DFT results

Compound	Space group	System	Functional	Remark	Result	experiment
MnIrP	P6̄2m	-	HSE12s	doubtful	volume 14.2 Å³ per atom	-
Nb₂Ru₇Co₃	Pm	-	DFT (r2SCAN)	-	magnetic moment 0.32 μB per atom	-
Li₃SbSe₄	I4/mmm	-	WC	-	volume 20.6 Å³ per atom	-
Li2MgGe	F-43m	on the lattice of Li2MgSi	DFT (r2SCAN)	-	mean distance to the nearest neighbour 2.746 Å; mean distance from the Ge site to its 8 nearest neighbours 2.746 Å	-
Sn	R3̄m	-	WC	-	computed band gap 0.00 eV	Sn (α): band gap = 0.0 eV (0 K, direct)
ordered Al₀.₅Ga₀.₅	Cmcm	constrained to the AlSb lattice	SG4	-	computed band gap 0.00 eV	-
RuAg₂Cu₃	P3m1	biaxial ε∥ = +2.4%, (0001) plane	vdW-DF-C09	doubtful	magnetic moment 0.10 μB per atom	-
rock-salt SnS	Fm-3m	-	DFT-PBEsol	-	energy relative to the Imm2 structure -25.59 meV/atom	-
TaWCr₂C₄	C2/m	-	hybrid DFT (HSE06)	doubtful	formation energy -0.07 eV per atom	-
Sr₅BiPO₂	Cm	-	HSEsol	-	computed band gap 1.56 eV	-
MAX-phase Nb₂GaC	-	+0.8% strain applied along the [112̄0] axis	DFT (r2SCAN)	-	volume 14.5 Å³ per atom	-
HfMnAu₆	C2/m	+3.6% strain applied along the [010] axis	DFT-PBEsol	-	density of states within about 0.2 eV of the Fermi level 0.424 states/eV per atom; spin polarisation near the Fermi level -11.53 %; largest spin moment on one atom 4.095 μB; energy relative to the unstrained cell 4.990 meV/atom; uniaxial stress, positive in tension 2.660 GPa	-
Sc2LiAgS4	Ima2	-	DFT (r2SCAN)	-	computed smallest direct gap 1.177 eV	-
BaCrO4	I41/a	at 2.5 GPa	mTASK	-	computed smallest direct gap 3.507 eV	BaCrO4 (Pnma) at ambient pressure: band gap = 2.63 eV
CsK₂Au₃Sb₂	R3̄m	-	PET-OMat-S (machine-learned potential)	-	formation energy -0.50 eV per atom	-
NbMoSeTe₃	P6̄m2	-0.75% strain applied along the [11̄00] axis	DFT (LDA)	-	density of states within about 0.4 eV of the Fermi level 0.546 states/eV per atom	-